[TASK on r²SCAN geometries] SnO2 (tetragonal, P42/mnm) with 3.12% Mo occupancy of the Sn site (8.6×10²⁰ cm⁻³), neutral dopants arranged periodically, fixed undoped r2SCAN cell, without spin-orbit interaction (remark: not checked against measurements): mean energy of the lowest minority-spin Mo d level in the conduction band (above the valence band edge) = 4.61 eV, bottom of the lowest minority-spin Mo d level in the conduction band (above the valence band edge) = 4.43 eV, top of the lowest minority-spin Mo d level in the conduction band (above the valence band edge) = 4.72 eV, filling of the lowest minority-spin Mo d level in the conduction band = 0.0 %, share on Mo of the lowest minority-spin Mo d level in the conduction band = 72 %